formula & symmetry & functional & remark & maximum zone-center phonon frequency (no LO-TO splitting) [cm⁻¹] \\
\hline
Al5As3O3 & Pmm2, orthorhombic & SOGGA & without LO-TO splitting & 1061 \\
MgIn3 intermetallic & I4/mmm, tetragonal & r²SCAN & without LO-TO splitting & 161 \\